crystal	measured	method	remark	result
PdTe(0001) [P6₃/mmc]/Ga₂O₃(0001) [R3̄c] contact	-	r2SCAN+rVV10 with HSE06 band edges	this method failed a lab check: a barrier's change between two metals on one substrate	Schottky barrier to the conduction band 1.81 eV; Schottky barrier to the valence band 2.83 eV
Au(111) [Fm3̄m]/ZnAl₂Se₄(001) [I4̄] contact	-	r2SCAN+rVV10 with HSE06 band edges	this method failed a lab check: a barrier's change between two metals on one substrate	Schottky barrier to the conduction band 1.92 eV; Schottky barrier to the valence band 1.31 eV
AuGa₂/BAs(110) interface	-	r2SCAN with HSE06 band edges	this method failed a lab check: a barrier's change between two contacts on one III–V crystal; this method failed a lab check: a barrier's change between two nitrides or other such compounds on Si or Ge	Schottky barrier to the conduction band 1.60 eV; Schottky barrier to the valence band 0.163 eV
Ti₅Te₄(110) [I4/m]/Zn₂SnO₄(010) [Imma] [spinel (110)] contact	-	r2SCAN+rVV10 with HSE06 band edges	this method failed a lab check: a barrier's change between two metals on one substrate	Schottky barrier to the conduction band -0.0529 eV; Schottky barrier to the valence band 2.87 eV
In(001) [I4/mmm]/Lu₂O₃(100) [Ia3̄] contact	-	r2SCAN+rVV10 with HSE06 band edges	this method failed a lab check: a barrier's change between two metals on one substrate	Schottky barrier to the conduction band 1.65 eV; Schottky barrier to the valence band 4.06 eV
W(110) [Im3̄m]/BP(110) [F4̄3m] contact	-	r2SCAN+rVV10 with HSE06 band edges	this method failed a lab check: a barrier's change between two metals on one substrate	Schottky barrier to the conduction band 0.853 eV; Schottky barrier to the valence band 1.10 eV
Sc3Si5 on ZnTe(110)	-	r2SCAN with HSE06 band edges	this method failed a lab check: a barrier's change between two contacts on one III–V crystal; this method failed a lab check: a barrier's change between two nitrides or other such compounds on Si or Ge	Schottky barrier to the conduction band 0.965 eV; Schottky barrier to the valence band 0.994 eV
Cr₂AlC(0001) [P6₃/mmc]/AlSb(111)B [F4̄3m] contact, coincidence cell 2	-	r2SCAN+rVV10 with HSE06 band edges	this method failed a lab check: a barrier's change between two metals on one substrate	Schottky barrier to the conduction band 1.11 eV; Schottky barrier to the valence band 0.441 eV
Au(111) [Fm3̄m]/Na₂Se(111) [Fm3̄m] contact	-	r2SCAN+rVV10 with HSE06 band edges	this method failed a lab check: a barrier's change between two metals on one substrate	Schottky barrier to the conduction band 1.70 eV; Schottky barrier to the valence band 1.25 eV
In(001) [I4/mmm]/GaN(100) [F4̄3m] contact, coincidence cell 2	-	r2SCAN+rVV10 with HSE06 band edges	this method failed a lab check: a barrier's change between two metals on one substrate	Schottky barrier to the conduction band 1.42 eV; Schottky barrier to the valence band 1.58 eV
RuO₂/BeTe(110) interface	-	r2SCAN with HSE06 band edges	this method failed a lab check: a barrier's change between two contacts on one III–V crystal; this method failed a lab check: a barrier's change between two nitrides or other such compounds on Si or Ge	Schottky barrier to the conduction band 2.16 eV; Schottky barrier to the valence band 0.245 eV
Mo(100) [Im3̄m]/CaO(100) [Fm3̄m] contact	-	r2SCAN+rVV10 with HSE06 band edges	this method failed a lab check: a barrier's change between two metals on one substrate	Schottky barrier to the conduction band 1.24 eV; Schottky barrier to the valence band 4.07 eV
1L-MoS₂ in contact with Mg(0001)	-	r2SCAN+rVV10 with HSE06 band edges	this method failed a lab check: a barrier's change between two contacts, against spectra	Schottky barrier to the conduction band 0.401 eV; Schottky barrier to the valence band 1.68 eV
Ag/Si(100) interface	Ag on Si: Schottky barrier for electrons = 0.66 eV ((100) face, n-type), Schottky barrier for holes = 0.54 eV (300 K, typical value, clean interface, zero field)	r2SCAN with HSE06 band edges	-	Schottky barrier to the conduction band 0.666 eV; Schottky barrier to the valence band 0.453 eV
Cu on AlSb(001)	Cu on AlSb: Schottky barrier for holes = 0.44 eV (p-type)	r2SCAN with HSE06 band edges	this method failed a lab check: a barrier's change between two contacts on one III–V crystal; this method failed a lab check: a barrier's change between two nitrides or other such compounds on Si or Ge	Schottky barrier to the conduction band 0.924 eV; Schottky barrier to the valence band 0.647 eV
SnO₂(100)–Rh(001) interface	-	r2SCAN+rVV10 with HSE06 band edges	-	Schottky barrier to the conduction band 0.146 eV
Zr₃Te(110) [I4̄]/BeS(110) [F4̄3m] contact	-	r2SCAN+rVV10 with HSE06 band edges	this method failed a lab check: a barrier's change between two metals on one substrate	Schottky barrier to the conduction band 0.879 eV; Schottky barrier to the valence band 3.20 eV
Na(110) [Im3̄m]/Ar(110) [Fm3̄m] contact	-	r2SCAN+rVV10 with HSE06 band edges	this method failed a lab check: a barrier's change between two metals on one substrate	Schottky barrier to the conduction band 2.21 eV; Schottky barrier to the valence band 8.20 eV
P-62m TaN(10-10) on F-43m BN(111)B, fit 3	-	r2SCAN+rVV10 with HSE06 band edges	this method failed a lab check: a barrier's change between two metals on one substrate	Schottky barrier to the conduction band 4.44 eV
Ta on BeTe(001)	-	r2SCAN with HSE06 band edges	this method failed a lab check: a barrier's change between two contacts on one III–V crystal; this method failed a lab check: a barrier's change between two nitrides or other such compounds on Si or Ge	Schottky barrier to the conduction band 2.22 eV; Schottky barrier to the valence band 0.185 eV
HoTl(111) [Pm3̄m]/InF₃(0001) [R3̄c] contact	-	r2SCAN+rVV10 with HSE06 band edges	this method failed a lab check: a barrier's change between two metals on one substrate; 4f levels left out	Schottky barrier to the conduction band 0.0180 eV; Schottky barrier to the valence band 6.42 eV
PdHg(101) [P4/mmm]/InF₃(0001) [R3̄c] contact	-	r2SCAN+rVV10 with HSE06 band edges	this method failed a lab check: a barrier's change between two metals on one substrate	Schottky barrier to the conduction band 1.71 eV; Schottky barrier to the valence band 4.73 eV
Pb(111) [Fm3̄m]/GaN(101̄0) [P6₃mc] contact	Pb on GaN: Schottky barrier for electrons = 0.73 eV ((0001) face, laterally homogeneous, extrapolated to n=1, I/V)	r2SCAN+rVV10 with HSE06 band edges	this method failed a lab check: a barrier's change between two metals on one substrate	Schottky barrier to the conduction band 1.04 eV; Schottky barrier to the valence band 2.16 eV
HfMo₂(110) [Fd3̄m]/YAlO₃(001) [Pnma] contact	-	r2SCAN+rVV10 with HSE06 band edges	this method failed a lab check: a barrier's change between two metals on one substrate	Schottky barrier to the conduction band 3.15 eV; Schottky barrier to the valence band 4.20 eV